* near-interface oxygen vacancy in a-La2O3/a-SiO2, d = 5.8 Å from interface 2 into a-SiO2, local coordination 2 × Si: HISS (remark: one site in one model; a metastable level in HSE06; includes a wider rearrangement of the stack; not converged with the cell's size; an unsure charge correction; the same calculation in HSE06 missed its lab check) ε(+2/+1) − E_VBM, a-La2O3 5.12 eV
* near-interface oxygen vacancy in a-La2O3/a-HfO2, d = 5.7 Å from interface 1 into a-La2O3, local coordination 4 × La: TASK (remark: one site in one model; a metastable level in HSE06; the defect moves or rebonds away from this site; a nearby site is lower; a lower state of another sort isn't counted; not converged with the cell's size; a lower structure may be missing; the same calculation in HSE06 missed its lab check) ε(+2/+1) − E_VBM, a-La2O3 3.74 eV